Task: estimate the DFT-r2SCAN result for the potassium chromium oxide K₂CrO₄ (space group P-3m1).
Answer: density 2.65 g/cc, signed distance to the hull of all other phases (positive above) 33 meV atom⁻¹ and cohesive energy 4.48 eV/atom
Measurements on K2CrO4 (Pnma) find a density of 2.72 g/cm³ (293 K).

Q: What does DFT-r2SCAN give for Gd2IrGe (space group Amm2)?
A: The density is 10.58 g/cc, the signed distance to the hull of all other phases (positive above) is 10 meV atom⁻¹, the cohesive energy is 5.63 eV/atom and the density of states at the Fermi energy is 0.59 per eV per atom.

Task: estimate the DFT-r2SCAN result for Zr₂Nb₇Cu intermetallic (space group R-3m).
Answer: density 8.13 g/cc, signed distance to the hull of all other phases (positive above) 88 meV atom⁻¹, cohesive energy 5.98 eV/atom and density of states at the Fermi energy 1.31 per eV per atom

Task: estimate the DFT-r2SCAN result for the lithium nickel scandium oxide LiNi₂ScO₄ (space group Cmmm).
Answer: density 5.17 g/cc, signed distance to the hull of all other phases (positive above) 29 meV atom⁻¹ and cohesive energy 5.46 eV/atom

Task: estimate the DFT-r2SCAN result for the lanthanum iridium silicide LaIr₃Si₂ (space group Imma).
Answer: density 12.84 g/cc, cohesive energy 6.81 eV/atom and density of states at the Fermi energy 0.21 per eV per atom

Q: What does r2SCAN+rVV10 give for CsInSe2 (space group I-4m2)?
A: The density is 5.19 g/cc, the signed distance to the hull of all other phases (positive above) is 48 meV atom⁻¹ and the cohesive energy is 3.32 eV/atom.

Q: What does r2SCAN+rVV10 give for K2PdBrF3 (space group Pma2)?
A: The density is 3.70 g/cc, the signed distance to the hull of all other phases (positive above) is 35 meV atom⁻¹ and the cohesive energy is 3.59 eV/atom.

Task: estimate the DFT-r2SCAN result for θ-Al₂O₃ (space group C2/m).
Answer: density 3.62 g/cc, signed distance to the hull of all other phases (positive above) 20 meV atom⁻¹ and cohesive energy 6.43 eV/atom
In the lab, it shows a density of 3.69 g/cm³ (θ). In the lab, Al2O3 (phase not stated) shows a cohesive energy of 3076 kJ/mol (298 K, enthalpy of atomisation at 298.15 K).

Q: What does DFT-r2SCAN give for the thallium uranium technetium oxide Tl₂UTcO₆ (space group Fm-3m)?
A: The density is 9.86 g/cc and the cohesive energy is 5.33 eV/atom.

Q: What does DFT-PBE give for Cs₃LiSn₄ intermetallic (space group Pmmn)?
A: The density is 3.99 g/cc, the signed distance to the hull of all other phases (positive above) is -3 meV atom⁻¹ and the cohesive energy is 2.39 eV/atom.

Task: estimate the r2SCAN+D3 result for BaZn2BiSb (space group Pnma).
Answer: density 7.06 g/cc, signed distance to the hull of all other phases (positive above) 9 meV atom⁻¹ and density of states at the Fermi energy 0.01 per eV per atom

Task: estimate the DFT-r2SCAN result for the strontium calcium nitride SrCa₂N₂ (space group C2/m).
Answer: density 3.45 g/cc, signed distance to the hull of all other phases (positive above) 32 meV atom⁻¹ and cohesive energy 3.94 eV/atom